Simulation summary

otherwise clean InP(110) surface, reaction AsH3(g) + Cl* → AsH2* + HCl(g) (exchange with a surface group; the molecule's H atom bonds to the surface group's Cl atom, and the rest of the molecule stays on the surface) at a surface In atom, co-adsorbed H on an adjacent P, slab supercell with 1.47 nm² surface area per side / RPBE//r2SCAN+rVV10 (remark: not checked against measurements) / adsorption energy before reaction (negative if bound) -0.23 eV / reaction energy (from the separated reactants to the separated products) 0.78 eV / reaction energy (from the separated reactants to the adsorbed products, before desorption) 0.76 eV / desorption energy of the gaseous product 0.02 eV
the reaction Si3H8* → SiH3SiH2SiH2* + H* on Si-terminated Mo3Si(110) precovered with 3.7 PF3 per nm², 1.35 nm² cell / RPBE//rev-vdW-DF2 (remark: the layer rearranges into a higher form than its reference, and a lower one may exist; the reactant is unbound in this method, so this means little) / activation barrier from the adsorbed reactant 0.13 eV
hexagonal hafnium diboride (HfB2) (P6/mmm, No. 191), AlB2 structure, under uniaxial tensile stress along [10-10] / DFT (PBEsol) (remark: not checked against measurements) / engineering tensile strain at the peak stress 12.5 %
hexagonal molybdenum phosphide (MoP) (P-6m2, No. 187), Cl trapped at a vacancy of Mo, Cl coordinated by 2 Mo and 6 P, vacancy formation energy included, Cl referenced to Cl2 gas and removed Mo to elemental Mo / RPBE on rescaled r2SCAN geometries (remark: not checked against measurements) / solution energy (without zero-point energy) 5.25 eV / solution energy (with zero-point energy from r2SCAN) 5.29 eV
NiCp(NO) adsorbed on Ni-terminated δ-Ni2Si(100) (axes b < a < c) precovered with 7.6 H per nm², A = 1.05 nm² / rev-vdW-DF2 (remark: the layer rearranges into a higher form than its reference, and a lower one may exist) / shortest bond from adsorbate Ni to surface Si 2.31 Å / shortest bond from adsorbate Ni to surface Ni 2.41 Å / shortest bond from adsorbate C to surface Ni 2.10 Å / shortest bond from adsorbate N to surface Ni 1.77 Å / longest Ni-C bond length within the adsorbate 2.10 Å / longest C-C bond length within the adsorbate 1.47 Å
BCl3 precursor or reactant on an unpassivated monoclinic ZrO2(001) surface, coverage 0.93 per nm², reacted: split into BCl2 (on O and Zr) and Cl (on Zr), 1 B-Cl bond opened / RPBE-D3//r2SCAN+rVV10 (remark: not checked against measurements; the surface is metastable, as it has a lower form; other products may be lower) / reactive adsorption energy from the gas (negative if exothermic) -3.34 eV
reaction Ru(CH2CHCHCH2)(PhEt)* → Ru(PhEt)* + CH2CHCHCH2* on Ru(0001) precovered with 7.5 NH per nm², 1.59 nm² cell, PhEt: ethylbenzene / rev-vdW-DF2 (remark: this method missed its lab check on clean surfaces' barriers; an adsorbate's ring lies on the surface, and has nearly left its metal; the layer has a lower arrangement that the search missed; the barrier may be far too high, as the path may not begin at the reactant's lowest pose; a lower path may have been missed; only an estimate, as no saddle converged) / activation barrier from the adsorbed reactant 1.86 eV
encounter complex for gas-phase conversion of RuHCl3 and BH3 into RuH2Cl2 and BH2Cl by ligand exchange, spin multiplicity 1 / ωB97X-D3(BJ) / Ru-Cl distance (bond that the reaction breaks) 2.19 Å / Ru-Cl Mayer bond order (bond that the reaction breaks) 1.12 / B-H distance (bond that the reaction breaks) 1.31 Å / B-H Mayer bond order (bond that the reaction breaks) 0.55 / Ru-H distance (bond that the reaction forms) 1.75 Å / Ru-H Mayer bond order (bond that the reaction forms) 0.36
HCl* → Cl* + H* bond scission on Si-terminated PtSi (011), axes labelled b < a < c, pre-covered with 7.6 Pt nm⁻², A = 1.58 nm² / harmonic transition-state theory on RPBE//rev-vdW-DF2 (remark: an adsorbed state may be short-lived; the layer has a lower arrangement that the search missed; the saddle has no imaginary mode on a rigid slab; the reactant is unbound in this method, so this means little) / log10 of the forward rate constant in s⁻¹ (200 °C) 11.7 / log10 of the forward rate constant in s⁻¹ (300 °C) 11.8 / log10 of the forward rate constant in s⁻¹ (400 °C) 11.8
amorphous indium gallium oxide with an atomic In:Ga ratio of 1:5, Ga atom (bonded to 5 O at 1.85 to 2.30 Å), pristine structure from quench run 6 / HSE06 on r2SCAN geometries (remark: such values missed their lab check; a learned potential made the glass; the sign means little, as η is near 1) / quadrupole coupling C_Q of ⁷¹Ga -10.3 MHz
beta-silicon nitride, B substituting for Si complexed with Ti substituting for Si, charge 0, spin 1/2, about Cs symmetry, nucleus: Si with 4 N at 1.73 to 1.74 Å, 3.36 Å from the atom with the most spin, mean of 2 alike / hybrid DFT (HSE06) (remark: the isotropic part lacks core polarization) / principal ²⁹Si hyperfine value (smallest in size) 2.86 MHz / principal ²⁹Si hyperfine value (middle in size) 4.14 MHz / principal ²⁹Si hyperfine value (largest in size) 4.27 MHz
SiBr3N(CH3)2(ads) → SiBr2N(CH3)2(ads) + Br(ads) on clean Si-terminated ZrSi2(021), axes c < a < b / optB88-vdW//rev-vdW-DF2 (remark: the same calculation in rev-vdW-DF2 missed its lab check) / activation barrier from the adsorbed reactant 0.28 eV / energy of the transition state relative to the gas-phase reactant -0.64 eV
reaction of GeCl2F2 with HF to form GeClF3 and HCl in the gas phase / ωB97X-D3(BJ) / reaction entropy at 298 K and 1 bar -1.4 J/(mol K) / zero-point contribution to the reaction enthalpy -3.9 kJ/mol
the reaction CH3OH* → CH3O* + H* on Rh(211) precovered with 1.7 (EtCp) per nm², 1.78 nm² cell / rev-vdW-DF2 (remark: this method missed its lab check on clean surfaces' barriers; the clean surface's cell may differ in width) / energy of the transition state less that on the clean surface, both relative to the gas 0.11 eV
wurtzite aluminum nitride, O substituting for N complexed with Zr substituting for Al, charge -1, spin 1/2, about Cs symmetry, nucleus: Al with 4 N at 1.87 to 1.89 Å, 2.95 Å from the atom with the most spin, mean of 2 alike / r2SCAN on HSE06 geometries / net spin on the atom (in its Voronoi cell) 0.030 electrons
bare TiN(100), ordered monolayer of the carboxylic acid C13H23F3O2 (R-COOH → RCOO* + ½ H2, R = 12,12,12-trifluorododecyl), 4.48 molecules per nm², 2 per cell / r2SCAN+rVV10 on rev-vdW-DF2 geometries (remark: not checked against measurements) / reaction energy per molecule (from the uncoated surface and the gas, negative if favourable) -3.54 eV / work function of the uncoated surface 2.78 eV